Simulation summary

Formula & Space group & Theory & Electrons per atom (filled shells, In 5s) & Band centre from the Fermi level (filled shells, In 5s) [eV] & Electrons per atom (filled shells, In 5p) & Band centre from the Fermi level (filled shells, In 5p) [eV] \\
\hline
In$_3$La$_2$Pd & Pmm2, #25 & r2SCAN & 1.1 & -5.75 & 2.1 & -2.06 \\